DFT results

According to HSE06, La6BiSbO6 in Cm has a calculated band gap of 1.16 eV.

At the HSEsol level, Fe5Si in Cmmm shows a calculated band gap of 0.00 eV.

At the r2SCAN+D3(BJ)-ATM+SOC level, Cu2Sb2S5 in C2/m shows a calculated band gap of 0.00 eV.

At the HSE06 level, a Mn2ZnC(10-10) slab in P6_3/mmc (film thickness 12.2 Å) shows a calculated band gap of 0.00 eV.

At the PBEsol level, ordered Sn0.75Ge0.25Te in P4/mmm shows a calculated band gap of 0.00 eV.

Experimentally, bulk ZnSe (F-43m) has a band gap of 2.67 eV (300 K, direct). According to HSE06, a ZnSe(001) slab in P4_2/mnm (film thickness 12.0 Å) has a calculated band gap of 2.92 eV.

According to HSE03+SOC, a (001) thin film of TiZnBi (~14 Å thick ({001} of the parent tetragonal lattice)) has a calculated band gap of 0.00 eV.

At the HISS level, a Sr2CoTcO6(100) slab in I4/m (film thickness 8.2 Å) (remark: not the ground state) shows a calculated band gap of 2.07 eV.